Computed values

Calculations on HgSbAs (R3m) with r2SCAN+rVV10 yield a Sb–As nearest-neighbor distance of 2.68 Å and a Hg–As nearest-neighbor distance of 3.31 Å. With r2SCAN, we obtain for Co3C (Pnma) a Co–C nearest-neighbor distance of 1.92 Å. With r2SCAN+rVV10, we obtain for Cu3SrBa (P3m1) a Cu–Cu nearest-neighbor distance of 2.46 Å, a Sr–Cu nearest-neighbor distance of 2.89 Å and a Ba–Cu nearest-neighbor distance of 3.05 Å. Calculations on Pt2ThSi2 (P4/nmm) with r2SCAN yield a Pt–Si nearest-neighbor distance of 2.44 Å and a Th–Si nearest-neighbor distance of 3.24 Å. With r2SCAN, we obtain for Nb6SrO16 (Amm2) a Nb–O nearest-neighbor distance of 1.85 Å and a Sr–O nearest-neighbor distance of 2.56 Å. With r2SCAN+U, we obtain for VCa2O3 (P-3m1) a V–O nearest-neighbor distance of 2.22 Å and a Ca–O nearest-neighbor distance of 2.35 Å. With r2SCAN+rVV10, we obtain for AgHg2GaSe4 (I-42m) a Ga–Se nearest-neighbor distance of 2.41 Å, an Ag–Se nearest-neighbor distance of 2.64 Å and a Hg–Se nearest-neighbor distance of 2.66 Å. With r2SCAN+rVV10, we obtain for ZnBrCl (Pmm2) a Zn–Cl nearest-neighbor distance of 2.29 Å and a Zn–Br nearest-neighbor distance of 2.41 Å. With r2SCAN, we obtain for TaY4N5 (I4) a Ta–N nearest-neighbor distance of 2.00 Å and an Y–N nearest-neighbor distance of 2.37 Å. Calculations on Sn2AgTe4 (R-3m) with r2SCAN+rVV10 yield an Ag–Te nearest-neighbor distance of 2.93 Å and a Sn–Te nearest-neighbor distance of 2.94 Å. Calculations on Cu2GeTeS2 (Imm2) with r2SCAN yield a Ge–S nearest-neighbor distance of 2.25 Å, a Cu–S nearest-neighbor distance of 2.30 Å and a Cu–Te nearest-neighbor distance of 2.61 Å. Calculations on C10H14Cl4CoN4 (C2/c) with r2SCAN+rVV10 yield a N–H nearest-neighbor distance of 1.02 Å, a C–H nearest-neighbor distance of 1.08 Å, a C–N nearest-neighbor distance of 1.33 Å, a H–Cl nearest-neighbor distance of 2.24 Å and a Co–Cl nearest-neighbor distance of 2.26 Å.